Computed values

formula, space group, method, remark, result
Mn3MoN4, "P4/mmm, No. 123", r2SCAN, -, largest local moment 3.19 μ_B; magnetization 0.00 T; Fermi-level spin polarization magnitude 0.00 %; energy advantage of parallel spin alignment over the best alternative arrangement -110 meV per magnetic atom
MnCuZnP2, Pmc21, r2SCAN+rVV10, -, largest local moment 3.89 μ_B; magnetization 0.00 T; Fermi-level spin polarization magnitude 0.00 %; energy advantage of parallel spin alignment over the best alternative arrangement -13 meV per magnetic atom
LiGdHfO4, "Pnnm, No. 58", r2SCAN+rVV10, the magnetic order is undecided, largest local moment 6.84 μ_B; magnetization 0.00 T; energy advantage of parallel spin alignment over the best alternative arrangement 0.0 meV per magnetic atom
FeIn2GaO6, Pmma, r2SCAN+U+rVV10, -, largest local moment 3.86 μ_B; magnetization 0.00 T; energy advantage of parallel spin alignment over the best alternative arrangement -141 meV per magnetic atom
Nd4Cu5O11, C2/m, r2SCAN, 4f moments left out, largest local moment 0.58 μ_B; magnetization 0.00 T; energy advantage of parallel spin alignment over the best alternative arrangement -49 meV per magnetic atom
Co4Pd12S7, "I-43m, No. 217", r2SCAN, -, largest local moment 1.79 μ_B; magnetization 0.00 T; Fermi-level spin polarization magnitude 0.00 %; energy advantage of parallel spin alignment over the best alternative arrangement -32 meV per magnetic atom
RuV2O7, "C2/m, No. 12", r2SCAN+rVV10, -, largest local moment 0.39 μ_B; magnetization 0.00 T; energy advantage of parallel spin alignment over the best alternative arrangement -44 meV per magnetic atom
TcFe2P, I-4, r2SCAN, -, largest local moment 2.40 μ_B; magnetization 1.06 T; Fermi-level spin polarization magnitude 14 %; energy advantage of parallel spin alignment over the best alternative arrangement 19 meV per magnetic atom